Computed values

[r²SCAN+rVV10] clean TiN(100), MoO2Br2 adsorbed on a full inhibitor layer of acetylacetone (enol) (bound by Hacac → C5H7O2* + ½ H2; 3.4 per nm²), less one molecule per cell,, 1.78 nm² cell (remark: the adsorbed precursor is ionized, so this holds only at about one per cell): shortest Mo–H distance between the molecule and an inhibitor (Mo in the molecule, H in the inhibitor) = 2.98 Å, precursor Mo height relative to the top of the undisturbed layer (highest heavy atom) = 1.6 Å, Q_Bader(adsorbate) = -0.73 e
[r²SCAN+rVV10] non-crystalline Al2O3 with 7.2 surface OH groups per square nanometer, MoOF4 adsorbed on a full inhibitor layer of aniline (bound by aniline + OH* → C6H6N* + H2O; 4.5 per nm²), 1.11 nm² cell (remark: one patch of a glass that a learned potential made; the slab has a lower form): shortest Mo–H distance between the molecule and an inhibitor (Mo in the molecule, H in the inhibitor) = 2.90 Å, precursor Mo height relative to the top of the undisturbed layer (highest heavy atom) = 2.2 Å, Q_Bader(adsorbate) = -0.27 e